crystal & space group & case & method & remark & result \\
\hline
amorphous In-Ga-Zn-O (In:Ga:Zn = 1:2:1) & - & O atom (bonded to 2 In and 1 Ga; to 2 In and 2 Ga without the defect; 2.67 Å from the defect) at interstitial H (charge -1; as H on metal; nearest metals Ga at 1.6 Å, Zn at 2.1 Å, Ga at 2.7 Å, Ga at 3.1 Å and Ga at 3.2 Å) & LAK on r²SCAN geometries & such values missed their lab check; a learned potential made the glass; usually not the lowest form at this charge; includes a lasting rearrangement of the glass; the sign means little, as η is near 1 & C_Q(¹⁷O) -2.74 MHz \\
(101) surface of α-cristobalite SiO$_2$ with a single-silanol density of 4.9 nm⁻² & - & O atom (bonded to C and Hf; one of 4 alike) of intact adsorbed Hf(OiPr)4, coverage 0.61 per nm² & PBEsol ΔSCF on r²SCAN+rVV10 geometries & its lab check passed, but had no case like this; at best metastable, as a reacted form is lower & O 1s binding energy (referenced to the vacuum level of the adsorbate-free surface, calibrated to one measured line) 536.32 eV; oxygen 1s core-electron binding energy shift (ΔCEBE) from the same level in the substrate -1.62 eV \\
ZnF$_2$(110) & - & ligand transfer F* + SiCl2(CH3)2 → Cl* + SiFCl(CH3)2, which hands Cl to a top Zn atom (originally bonded to 5 F), 1.65 nm² cell & rev-vdW-DF2//r²SCAN+rVV10 & r2SCAN+rVV10 missed its lab check on barriers & forward activation barrier starting from the adsorbed reactant 0.81 eV; transition state energy with respect to the separated reactants -0.10 eV; reverse barrier height referenced to the adsorbed products 0.68 eV; largest cumulative energy rise from any state to a later one on the reaction and desorption pathway 0.81 eV \\
gaseous VCl3(SH) & - & name: trichloro(sulfanyl)vanadium & ωB97X-D3(BJ) & - & Hirshfeld spin population on the sulfanyl ligand -0.03 \\
Al$_3$Sc(111) slab with one Ga atom substituted at the Sc site 4.9 Å below its Al/Sc-terminated surface & - & - & rev-vdW-DF2 & this method missed its lab check on pure metals & E$_{subst}$ for Ga replacing Sc, with μ(Ga) = E(GaH$_3$, gas) − (3/2)E(H$_2$, gas) and μ(Sc) = E(solid Sc) per atom 1.27 eV \\
reactant complex of the gas-phase abstraction Ir(MeCp)(chd) + H → Ir(cyclo[CH2CHCHCHCHCH])(MeCp) + H2 & - & doublet; chd: 1,3-cyclohexadiene & ωB97X-D3(BJ) & - & entropy relative to the separated reactants at 298 K and 1 bar -89.1 J/(mol K); additional inter-reactant Ir–H bond distance 1.59 Å; Mayer bond order (MBO) of the additional Ir–H bond linking the reactants 0.92; Hirshfeld charge of the first reactant fragment 0.07 e; excess of spin-up over spin-down electrons on the first reactant's atoms 0.98 \\
native copper oxide modeled as Cu$_2$O(100) with 5.6 bridging OH nm⁻² & - & reaction [C2H3O2]* + Ru(EtCp)2 → EtCp* + [C2H3O2]Ru(EtCp)* (Ru(EtCp)2 = bis(ethylcyclopentadienyl)ruthenium) at a full inhibitor layer of acetic acid (bound by AcOH + OH* → C2H3O2* + H2O; 5.6 per nm²), less one molecule per cell,, 1.43 nm² cell, gas at 10 Pa & transition-state theory on HSE06-D3(BJ)//r²SCAN+rVV10 & not checked against measurements; from a constrained structure, not a true saddle; the constraint may raise the top; with estimated vibrations & log10 of the forward rate constant from the adsorbed state (s⁻¹) at 250 °C -23.9 \\
amorphous HfO$_2$ film surface with an areal OH density of 6.7/nm² & - & reaction C4H9S* + H2O → BuSH + OH* at a full inhibitor layer of butanethiol (bound by BuSH + OH* → C4H9S* + H2O; 3.3 per nm²), 1.19 nm² cell, gas at 10 Pa & transition-state theory on optB88-vdW//r²SCAN+rVV10 & r2SCAN+rVV10 missed its lab check on layers' densities and losses; an upper limit; from a constrained structure, not a true saddle; one patch of a glass that a learned potential made; with estimated vibrations & log10 of the net rate per site in s⁻¹ at 150 °C, for this reaction in the absence of competing ones -0.4; log10 of the net rate per site in s⁻¹ at 250 °C, for this reaction in the absence of competing ones 0.3; log10 of the net rate per site in s⁻¹ at 350 °C, for this reaction in the absence of competing ones 0.8; log10 of the net rate per site in s⁻¹ at 450 °C, for this reaction in the absence of competing ones 1.2 \\
O vacancy close to the Si(110)/SiO$_2$ interface & - & 5.5 Å into the amorphous SiO2 from interface 2, at a site bonded to 2 Si & HISS & one site in one model; one charge is only metastable; the same calculation in HSE06 missed its lab check & thermodynamic charge-state transition energy (+1/0) from the top of the silicon valence band -1.16 eV \\
Co_3/β-Si$_3$N$_4$(0001) (bare surface) & - & lowest form found, unreacted with the surface & DFT-PBEsol & the same calculation in r2SCAN+rVV10 missed its lab check; a much lower form may have been missed; a cluster changed between flat and heaped in this method; the surface is metastable, as it has a lower form & energy per atom to break the cluster up completely into isolated adatoms on the surface 0.10 eV; energy required to detach a single atom from the cluster onto the bare surface as an isolated adatom 0.33 eV; per-atom energy with the bulk metal as zero 0.60 eV; binding energy per atom relative to free atoms (positive = bound) 5.22 eV \\
Al3 N4 Y1 & Cm, #8 & aluminum-site nickel (NiAl), an ordered alloy, on the 2a site with 4 N neighbours at a mean 1.96 Å & DFT-r2SCAN & - & number of unpaired electrons in the +3 charge state 0.0; number of unpaired electrons in the 0 charge state 3; number of unpaired electrons in the -1 charge state 2; number of unpaired electrons in the -2 charge state 1; m$_{loc}$(Ni), q = 0, PAW-sphere projection 1.71 μ_B; m$_{loc}$(Ni), q = -1, PAW-sphere projection 1.50 μ_B \\
HF_ads → F_ads + H_ads on the (211) surface of rhodium & - & - & r²SCAN+rVV10//rev-vdW-DF2 & not checked against measurements; the slab's lower magnetic state isn't used & ΔE$_{rxn}$ (species adsorbed separately) -0.80 eV \\